Computed values

Formula  System  Functional  ZPVE [eV]
gaseous SiCl3(StBu)⁺  doublet, cation of: (tert-butanethiolato)trichlorosilane  ωB97X-D3(BJ)  3.543
gaseous Se(SiMe3)  name: (trimethylsilyl)selenium  ωB97X-D3(BJ)  3.055